{"formula": "amorphous HfO2 with 6.7 OH per 100 Å² of surface", "case": "HfCl4 adsorbed on a full inhibitor layer of FC6H4NH2 (bound by FC6H4NH2 + OH* → C6H5NF* + H2O; 3.3 per nm²), 1.19 nm² cell, gas at 10 Pa", "xc": "transition-state theory on r²SCAN+rVV10", "remark": "not checked against measurements; it binds more strongly between the inhibitors; one patch of a glass that a learned potential made; rates may be too high at low temperature; with estimated vibrations", "log10 of the equilibrium fractional coverage by the intact molecule, ignoring reactions (250 °C)": -6.9}